Computed values

Formula, Case, Functional, Remark, Result
"aqueous Ge(OH)F2-SiH3 + HF2⁻ reaction (Ge–Si cleavage, SiGe cluster model)", "3 further explicit waters, etchant at 1 mol/L, associative path", r2SCAN-D4/SMD//B3LYP-D4, "this method missed its lab check; in ωB97M-V/SMD it lies below a neighboring minimum, so is no barrier from that side", free energy of the second transition state (Ge–F bond formation and hydrogen transfer) with respect to the isolated reactants at 25 °C 22.5 kJ/mol
"aqueous Ge(SiH3)3-OH + HCl reaction (Ge–O cleavage, SiGe cluster model)", "3 further explicit waters, etchant at 1 mol/L, its parts already together, associative path", PBE0-D3(BJ)/SMD//B3LYP-D4, "this method missed its lab check; no saddle was found, so a constrained structure stands in for it", Gibbs free energy change ΔG on going from the separated reactants to the second TS (Ge–O scission) at 25 °C -0.8 kJ/mol